DFT results

r²SCAN+rVV10 gives gold incorporated on the zinc sublattice in Ba2 O3 Zn1 (C2/c) (substitution level 1/4) (remark: doubtful: it includes the strain energy of another functional's geometry) a substitutional energy of 3.81 eV. r²SCAN predicts that sodium incorporated on the germanium sublattice in hafnium germanate (C2/c) (substitution level 1/4) has a calculated largest spacing between adjacent energy levels near the Fermi level of 3.697 eV and a calculated energy gap between occupied and unoccupied states of 0.043 eV.